Ta2Zn3Al14Ge in P4/nmm was studied in r²SCAN, from the optical spectrum, where its ωp,intra equals 5.22 eV. Pt₂CuAl₄ in R3̄m (wavelength: 800, thickness: 10) was studied in PBEsol, from the optical spectrum, where its ωp,intra equals 7.15 eV. Pt2Te13 in P21/m (wavelength: 633, thickness: 10) was studied in r²SCAN, from the optical spectrum, where its ωp,intra equals 3.19 eV. Within r²SCAN, from the optical spectrum, B19 WIr (wavelength: 1000, thickness: 10) is found to have an ωp,intra of 6.69 eV.